Calculated properties

rev-vdW-DF2 run on Bi_2 on bare Si(100)-p(2×2) featuring buckled surface dimers, no passivation, lowest-energy geometry found, no chemical reaction with the support (remark: the same calculation in r2SCAN+rVV10 missed its lab check) finished: −E_form per atom of the adsorbed cluster, relative to isolated adatoms (positive = stable) = 0.78 eV, ΔE for detaching one adatom to infinite separation on the surface = 1.57 eV, per-atom atomisation energy of the adsorbed cluster into gas-phase atoms, leaving the clean slab = 3.53 eV